Computed values

Formula & Theory & Remark & Relative energy of the substitutional Cl–vacancy pair on Cu sites, referenced to the most stable Cl state there [eV] \\
\hline
Cl diffusion in bulk Cu & PBEsol & the same calculation in r2SCAN missed its lab check & 0.47 \\